Calculated properties

C (space group Fd-3m), W at a substitutional site, charge +1, spin 1/2, about D2d symmetry, nucleus: C with 4 C at 1.52 to 1.54 Å, 5.06 Å from the atom with the most spin, mean of 8 alike
functional: DD-PBE0 on HSE06 geometries
isotropic ¹³C hyperfine coupling a: 1.43 MHz
axial ¹³C hyperfine coupling b (A∥ = a + 2b): 0.17 MHz
net spin on the atom (in its Voronoi cell): 0.001 electrons

4H-SiC, substitutional vanadium impurity at the Si site paired with a substitutional Ga impurity at the Si site, 4H polytype, charge -1, spin 1/2, on the hexagonal site of Si and the quasi-cubic site of Si, about Cs symmetry, nucleus: C with 3 Si at 1.87 Å and 1 V at 1.97 Å, 1.97 Å from the atom with the most spin, mean of 2 alike
functional: r2SCAN on HSE06 geometries
remark: in a test radical the isotropic part was over 25% off the all-electron value
isotropic ¹³C hyperfine coupling a: -15.1 MHz
axial ¹³C hyperfine coupling b (A∥ = a + 2b): 0.82 MHz